trigonal CaBa₂S₃ (P3̄m1) by OFR2 => calculated lowest direct bandgap 2.479 eV
tetragonal Fe₂WNb₃ (P4/mmm), spin polarization neglected by PBEsol => volume 14.7 Å³ per atom
La3Li3Bi4 (I-43d) by HSE06 => calculated band gap 0.68 eV
hexagonal Li₅Cd (P6̄2m) by PET-MAD-S 1.6 (machine-learned potential) => volume 18.5 Å³ per atom